crystal & case & method & remark & initial-state O 1s core-level shift (CLS) from the mean O binding energy in the defect-free film [eV] & O 1s binding energy shift in the initial-state approximation, relative to the same atom without the defect [eV] \\
\hline
a-InGaZnO$_4$ cooled at a rate of 3 × 10¹² K/s & O atom (bonded to 1 In, 1 Ga and 1 Zn; 2.45 Å from the defect) at interstitial H (charge -1; as H on metal; nearest metals Ga at 1.6 Å, Zn at 1.8 Å, Zn at 2.5 Å, Ga at 2.6 Å and Zn at 2.7 Å) & r²SCAN & not checked against measurements; a learned potential made the glass; usually not the lowest form at this charge; without the cell's charged background, about 0.2 eV higher per unit of positive charge; with the core hole its sign may differ & -0.35 & -0.28 \\